Simulation summary

1. Cp-to-CHCHCHCHCH conversion on Pt(111) (both species adsorbed): r²SCAN+rVV10//rev-vdW-DF2 (remark: the same calculation in rev-vdW-DF2 missed its lab check) forward barrier Ea,fwd, referenced to the adsorbed reactant 1.44 eV
2. Al(CH3)2Cl* → Al(CH3)Cl* + CH3* on Br-precovered, Al-terminated Al3Ta(110) (7.2 Br/nm²), surface cell area 1.4 nm²: RPBE//rev-vdW-DF2 (remark: the surface itself rearranges; the layer rearranges into a lower form than its reference; the barrier may be far too high, as the path may not begin at the reactant's lowest pose; counts from the reactant's rearranged layer; the top may be too high, as its layer is in a higher form than the reactant's; may include a further rebuilding of the surface; the reactant is unbound in this method, so this means little) forward barrier Ea,fwd, referenced to the adsorbed reactant 1.37 eV
3. zinc-blende GaSb (F-43m), Na on Ga's site, charge -2, Na relaxed off the site, like an interstitial beside a vacancy, no free-carrier scattering, 1e20 defects/cm³: PBEsol (partly with r²SCAN force constants) + T-matrix and Boltzmann transport (remark: the same calculation in r2SCAN missed its lab check on dopants that give free carriers; from a small supercell, whose images affect the defect strongly; the host's gap nearly or wholly closes in this functional) lattice thermal conductivity κL at 300 K in the mass-only approximation for defect scattering 27.0 W m-1 K-1
4. interstitial Ni in amorphous Hf2Si2O5N2, averaged over the lowest-energy site in each cell: r²SCAN+rVV10 on r²SCAN geometries (remark: not checked against measurements; a learned potential made the glass; charge or spin leaves the guest in some cells; inside a band) E(+3/+2) - E_VBM -0.16 eV
5. (110) surface of molybdenum with a 2×1 superstructure of oxygen in threefold hollows at half-monolayer coverage, Cl atom (bonded to W, and to 3 Mo of the surface) of intact adsorbed WCl5, coverage 0.89 × 10¹⁴ cm⁻²: r²SCAN ΔSCF on r²SCAN+rVV10 geometries (remark: not checked against measurements; partly dissociated, with a bond stretched by over 18%; at best metastable, as a reacted form is lower) BE(Cl 2p3/2) + Φ(adsorbate-free surface) − BE(Cl 2p3/2, Cl bonded to H in HCl gas) -3.19 eV, Cl 2p3/2 BE shift, initial-state part (adsorbate-free surface WF added, reference: Cl bonded to H in gas-phase HCl) 1.12 eV, Cl 2p3/2 BE shift due to final-state effects, referenced to Cl bound to H in HCl vapor (WF of the adsorbate-free surface added to the BE) -4.31 eV
6. bare Ru(0001) surface, one impact of a neutral 50 eV Ar atom, arriving at 90° to the surface plane, directed at a point 0.1 Å from the center of the broadest gap among the uppermost atoms, line of approach 1.46 and 1.58 Å from two top ruthenium atoms, target at 0 K, depths beneath the host's outermost atom, negative toward the vacuum: r²SCAN molecular dynamics (remark: one trajectory, not a mean) potential energy change at 28.8 fs 25.03 eV, potential energy change at 38.7 fs 25.10 eV, potential energy change at 59.6 fs 27.04 eV, potential energy change at 87.7 fs 27.98 eV, potential energy change at 114 fs 31.60 eV, potential energy change at 140.1 fs 30.91 eV
7. gas-phase ligand exchange Pt(CH3)3Cp + GeH4 → PtH(CH3)2Cp + GeH3CH3: ωB97X-D3(BJ) r(Pt–C) of the reacting bond in the first reactant 2.05 angstrom, Mayer's bond order for the reacting platinum-carbon bond in the first-listed reactant 0.94, first reactant's Hirshfeld charge on platinum 0.49 e, reacting Ge-H bond distance in reactant 2 1.53 angstrom, Mayer bond order of the reacting Ge-H bond in the second reactant 0.96, q_Hirshfeld(Ge) in reactant 2 0.24 e
8. amorphous In-Ga-Zn oxide (In:Ga:Zn = 3:2:1), O atom (bonded to 2 Ga and 1 Zn; 2.52 Å from the defect) at an O vacancy (charge +2; the missing O was bonded to 1 Ga and 3 Zn; nearest metals Zn at 2.4 Å, Zn at 2.5 Å, Zn at 2.6 Å, Ga at 2.7 Å and In at 3.1 Å): r²SCAN (remark: such values missed their lab check; a learned potential made the glass) C_Q (e²qQ/h) of ¹⁷O 5.27 MHz, quadrupolar asymmetry parameter ηQ 0.52
9. reaction Sc(Me-amd)3* → Sc(CH3NC(CH3)NCH2)(Me-amd)2* + H* on Al/Sc-terminated Al3Sc(111) precovered with 2.5 CH3CH(CH2)CH3 per nm², 2.03 nm² cell, Me-amd: N,N'-dimethylacetamidinate: harmonic transition-state theory on r²SCAN+rVV10//rev-vdW-DF2 (remark: the same calculation in rev-vdW-DF2 missed its lab check on clean surfaces' barriers; may be too fast, as any rise to the separated fragments isn't counted) decadic logarithm of the forward rate coefficient in s⁻¹ at 200 °C 3.9, decadic logarithm of the forward rate coefficient in s⁻¹ at 300 °C 5.6, decadic logarithm of the forward rate coefficient in s⁻¹ at 400 °C 6.8, log10 of the reactive sticking coefficient at 300 °C, neglecting site blocking by the layer -1.6
10. 4H-SiC (P6_3mc, hexagonal), P–P complex (P_Si–P_C), hk pair with h on the C sublattice and k on the Si sublattice, net magnetic moment 1 μB when the charge is +1 and 0 μB when it is 0: DD-r²SCAN (remark: one charge is never the lowest (negative U)) mass-weighted displacement ΔQ between charge states +1 and 0 1.58 amu^½ Å, largest shift in atomic position between the relaxed +1 and 0 charge states 0.26 angstrom
11. RuO4 adsorbed on Ru/Si-terminated CsCl-type RuSi(110) precovered with 6.2 Cl per nm², 0.97 nm² cell: rev-vdW-DF2 (remark: the surface itself rearranges; the layer rearranges into a higher form than its reference, and a lower one may exist; the search may have missed a lower arrangement of the layer) net QTAIM charge on the adsorbate -4.34 e, work-function difference between the surface with and without the adsorbate -0.05 eV, upper end of the adsorbate's harmonic vibrational spectrum 632 cm-1
12. c-BAs, W at an interstitial site, charge-neutral: GGA-PBEsol (remark: from a small supercell, whose images affect the defect strongly; the force constants are rough) W self-force constant (same in all directions) 29.4 eV/Å²